| crystal | system | functional | remark | result |
|---|---|---|---|---|
| freestanding Ga₂O₃ membrane with (001) faces and 6 cation layers, taken from the β polymorph (C2/m) | hkl for a 12.2 × 3.0 × 5.8 Å cell, 2×1 in-plane cell, +2 HF per face per 37 Å² | PBEsol on r2SCAN+rVV10 geometries | not checked against measurements | surface energy (mean of both faces, relative to the crystal and free HF at 0 K) -0.46 J/m2; energy relative to the bulk β (C2/m) phase and free HF at 0 K -89.1 meV per cation; energy change from the bare film (per HF taken up, negative if favorable) -2.182 eV |
| the reaction Al(N(CH3)2)Cl2* → AlCl2* + N(CH3)2* on Al/Ir-terminated IrAl(110) | - | RPBE//rev-vdW-DF2 | - | activation barrier from the adsorbed reactant 1.01 eV; energy of the transition state relative to the gas-phase reactant -0.19 eV |